DFT results

| compound | space group | method | result |
|---|---|---|---|
| Cu$_2$BeGeS$_4$ | I$\bar{4}$2m | r2SCAN meta-GGA | Cu-projected ⟨ω$_{ph}$⟩ 127 1/cm; Be-projected ⟨ω$_{ph}$⟩ 449 1/cm; Ge-projected ⟨ω$_{ph}$⟩ 201 1/cm; S-projected ⟨ω$_{ph}$⟩ 283 1/cm |
| boron carbide (B$_{13}$C$_2$) | - | r2SCAN meta-GGA | B-projected ⟨ω$_{ph}$⟩ 677 1/cm; C-projected ⟨ω$_{ph}$⟩ 807 1/cm |
| beta-copper(II) pyrovanadate | - | r2SCAN meta-GGA | Cu-projected ⟨ω$_{ph}$⟩ 199 1/cm; V-projected ⟨ω$_{ph}$⟩ 406 1/cm; O-projected ⟨ω$_{ph}$⟩ 433 1/cm |
| Mg3SbN | Pm-3m | r2SCAN meta-GGA | Mg-projected ⟨ω$_{ph}$⟩ 245 1/cm; Sb-projected ⟨ω$_{ph}$⟩ 118 1/cm; N-projected ⟨ω$_{ph}$⟩ 430 1/cm |
| LiHSO4 | P21/c | r2SCAN+rVV10 | Li-projected ⟨ω$_{ph}$⟩ 396 1/cm; H-projected ⟨ω$_{ph}$⟩ 1623 1/cm; S-projected ⟨ω$_{ph}$⟩ 684 1/cm; O-projected ⟨ω$_{ph}$⟩ 510 1/cm |
| SrCuInTe3 | P21/m | r2SCAN+rVV10 | mean vibrational frequency 100 1/cm; Debye temperature θ$_D$ from the average phonon frequency 191 K; largest phonon band gap 7 1/cm; E$_{ZPE}$ 18.6 meV per atom; gravimetric heat capacity at constant volume (298 K) 0.226 J/(g K) |
| Cu$_2$(PO$_4$)(OH) (basic copper phosphate) | P2$_1$/c | r2SCAN meta-GGA | Cu-projected ⟨ω$_{ph}$⟩ 191 1/cm; H-projected ⟨ω$_{ph}$⟩ 1706 1/cm; P-projected ⟨ω$_{ph}$⟩ 626 1/cm; O-projected ⟨ω$_{ph}$⟩ 498 1/cm |
| K$_2$CO$_3$ (pearl ash) | P2$_1$/c | r2SCAN meta-GGA | K-projected ⟨ω$_{ph}$⟩ 132 1/cm; C-projected ⟨ω$_{ph}$⟩ 990 1/cm; O-projected ⟨ω$_{ph}$⟩ 454 1/cm |
| BaMgO2 | P3121 | r2SCAN meta-GGA | Ba-projected ⟨ω$_{ph}$⟩ 101 1/cm; Mg-projected ⟨ω$_{ph}$⟩ 374 1/cm; O-projected ⟨ω$_{ph}$⟩ 353 1/cm |
| Ruddlesden-Popper SrSm$_2$Al$_2$O$_7$ | - | r2SCAN meta-GGA | Sr-projected ⟨ω$_{ph}$⟩ 149 1/cm; Sm-projected ⟨ω$_{ph}$⟩ 146 1/cm; Al-projected ⟨ω$_{ph}$⟩ 436 1/cm; O-projected ⟨ω$_{ph}$⟩ 437 1/cm |
| CaZrGeO$_5$ | P$\bar{1}$ | r2SCAN meta-GGA | Ca-projected ⟨ω$_{ph}$⟩ 192 1/cm; Zr-projected ⟨ω$_{ph}$⟩ 224 1/cm; Ge-projected ⟨ω$_{ph}$⟩ 301 1/cm; O-projected ⟨ω$_{ph}$⟩ 441 1/cm |
| TiTa(PO$_4$)$_3$ | R3c | r2SCAN meta-GGA | Ti-projected ⟨ω$_{ph}$⟩ 331 1/cm; Ta-projected ⟨ω$_{ph}$⟩ 189 1/cm; P-projected ⟨ω$_{ph}$⟩ 653 1/cm; O-projected ⟨ω$_{ph}$⟩ 512 1/cm |
| Sr2HoMoO6 | #14 | r2SCAN+U | Sr-projected ⟨ω$_{ph}$⟩ 126 1/cm; Ho-projected ⟨ω$_{ph}$⟩ 149 1/cm; Mo-projected ⟨ω$_{ph}$⟩ 258 1/cm; O-projected ⟨ω$_{ph}$⟩ 384 1/cm |
| Co21Ge2B6 | Fm-3m | r2SCAN meta-GGA | Co-projected ⟨ω$_{ph}$⟩ 220 1/cm; Ge-projected ⟨ω$_{ph}$⟩ 156 1/cm; B-projected ⟨ω$_{ph}$⟩ 518 1/cm |
| Na$_6$Be$_8$O$_{11}$ | P$\bar{1}$ | r2SCAN meta-GGA | Na-projected ⟨ω$_{ph}$⟩ 182 1/cm; Be-projected ⟨ω$_{ph}$⟩ 705 1/cm; O-projected ⟨ω$_{ph}$⟩ 469 1/cm |
| ZnC$_4$N$_2$S$_4$O$_8$F$_{12}$ (zinc bis(trifluoromethylsulfonyl)imide) | P2$_1$/c | r2SCAN+rVV10 | Zn-projected ⟨ω$_{ph}$⟩ 166 1/cm; C-projected ⟨ω$_{ph}$⟩ 969 1/cm; N-projected ⟨ω$_{ph}$⟩ 616 1/cm; S-projected ⟨ω$_{ph}$⟩ 651 1/cm; O-projected ⟨ω$_{ph}$⟩ 505 1/cm; F-projected ⟨ω$_{ph}$⟩ 386 1/cm |